gaseous B(CH3)2(OCH2CH3) was studied in ωB97X-D3(BJ), where its dipole moment equals 1.40 D.